trigonal HfNbSn₂S₈ (P3m1), vanadium replacing Sn (site 2 of 2), 1 out of 6 by PET-OMat-S (machine-learned potential) (remark: doubtful: it includes the strain energy of another functional's geometry) → substitution energy -0.91 eV
(100) orthorhombic ThCrS₃ surface (Pnma), thickness t = 7.1 Å by r2SCAN meta-GGA (remark: not the ground state) → maximum local spin moment 3.433 μB
Ta5Nb3C8 (R-3m), N substituting for C (site 1 of 4), 12.5% N by HISS → electronic density of states near the Fermi level (within about 0.4 eV) 0.262 states/eV per atom
hexagonal MoPd₅ (P-62m) by PET-OMAD-S (machine-learned potential) → cell volume per atom 14.5 Å^3/atom
tetragonal Nb₅Te₄ (I4/m), Zn replacing Nb (Zn_{Nb}) (12-fold site), 1 out of 25 by HSE06 hybrid DFT → electronic density of states near the Fermi level (within about 0.4 eV) 0.312 states/eV per atom
Na2AgSbBr6 (R3), Te substituting for Br (site 1 of 2), 1 in 24 by r2SCAN meta-GGA → unit-cell parameter a 7.295 angstrom, unit-cell edge length c 19.73 angstrom, average distance from the dopant site to its 4 nearest neighbors 3.029 angstrom, volume change per atom 1.033 %
(110) tetragonal La₂YNi surface (P4mm), thickness t = 4.9 Å by r2SCAN+rVV10 → γ_surf 0.85 J/m2
CoSe (R-3m) by DFT-LDA → calculated electronic band gap 0.00 eV
(100) CaBe2Ge2-type SrPd₂Sb₂ surface, thickness t = 13.9 Å by DFT (PBEsol) → electronic density of states near the Fermi level (within about 0.2 eV) 0.466 states/eV per atom
orthorhombic InGaP₂ (Cmmm) by DFT (PBEsol) → bulk modulus B0 68 GPa
rhombohedral HfZrNbN₂ (R3m), B replacing N (B_{N}) (next to 3 Hf and 3 Zr), 7.14% B-doped by DFT (PBEsol) → electronic density of states near the Fermi level (within about 0.4 eV) 0.377 states/eV per atom
C11b Cr₂Al by optB88-vdW → electronic density of states near the Fermi level (within about 0.4 eV) 0.776 states/eV per atom